First-principles data

hybrid DFT (HSE06) gives the (110) orthorhombic LiCN surface [Pnma] (10.1 Å thin film) an ionization energy of 8.5 eV.
DFT-PBEsol predicts that rhombohedral Ta3Nb4Co6 [R-3m] has a lattice constant a of 4.922 Å, a lattice constant c of 25.74 Å, a density of 11.70 g/cm³, a mean distance to the nearest neighbour of 2.514 Å and a shortest distance between two atoms of 2.403 Å.
hybrid DFT (HSE06) predicts that the (11-20) NiAs-type AlP surface (5.4 Å thin film) (remark: doubtful) has a work function of 5.9 eV.
HSEsol gives the point defect Bi_Se in tetragonal Y4SiAs2Se [I-4m2] (1 out of 8) a density of states within about 0.4 eV of the Fermi level of 0.177 states/eV per atom.
hybrid DFT (HSE06) gives tetragonal WPtAl [I-4m2] a density of states within about 0.4 eV of the Fermi level of 0.344 states/eV per atom.
r2SCAN+rVV10 gives the neutral point defect Zr_Pt (next to 6 Te) in trigonal ZrPt2S2Te4 [P3m1] (cell size N_atoms = 36) a density of states within about 0.4 eV of the Fermi level of 0.321 states/eV per atom.
BLYP+D3 predicts that BaSeAsPO8 [Cm] (remark: doubtful: the cell and its end members may not have kept one structure) has an energy of mixing from BaSeP2O8 and BaSeAs2O8 in the C2/m structure of 3.321 meV/atom.
N12 gives the (100) tetragonal Ga4GeSb2Te surface [I-42m] (15.1 Å thin film) (remark: doubtful: it includes the strain energy of another functional's geometry) a surface energy of 0.7 J/m2.
SevenNet-0 (machine-learned potential) gives the (100) tetragonal Sr5O4 surface [I4/m] (8.2 Å thin film) a surface energy of 0.2 J/m2.
HSE12s+SOC predicts that the (11-20) surface of SrPtZn [P-6m2] (4.3 Å film) (remark: doubtful) has a density of states within about 0.2 eV of the Fermi level of 0.327 states/eV per atom.
DFT-PBEsol predicts that the point defect Sb_Te (site 2 of 2) in tetragonal ordered HgS0.25Te0.75 [P-4m2] (dopant: Sb, 8.33%) (remark: doubtful) has a net spin moment of the cell of 0.233 μB and a largest spin moment on one atom of 0.034 μB.
GW (G0W0 from r2SCAN) predicts that a neutral Fe vacancy in LiMgFeO3 [C2] (36-atom cell) has a calculated widest gap near the Fermi level of 1.766 eV and a calculated gap between filled and empty levels of 1.766 eV.
SevenNet-l3i5+D3(BJ) (machine-learned potential) gives trigonal HfP2O6F2 [P-3m1] a shear modulus (Hill average) of 28.47 GPa, a Young's modulus (Hill average) of 67.81 GPa, an elastic constant C11 of 158.7 GPa, an elastic constant C12 of 53.75 GPa, an elastic constant C13 of 14.39 GPa and an elastic constant C33 of 17.70 GPa.
DFT (r2SCAN) predicts that orthorhombic Co3NiAu2Cu2N2 [Fmmm] has an energy of formation of 0.0 eV/atom.
hybrid DFT (HSE06) gives the (100) monoclinic FePt2Ni8 surface [C2/m] (18.5 Å thin film) a calculated band gap of 0.0 eV.
WC predicts that the (100) tetragonal Mg2IrSi2 surface [P4/mbm] (15.5 Å thin film) (remark: doubtful: it includes the strain energy of another functional's geometry) has a surface energy of 1.7 J/m2.